Computed values

| Formula | Case | Method | Mixing enthalpy ΔH_mix with respect to WMoO₄ and WMoS₄ in the same 2D structure [meV per atom] |
|---|---|---|---|
| MoWS₃O | free-standing 2D crystal | PBEsol+U | 47.83 |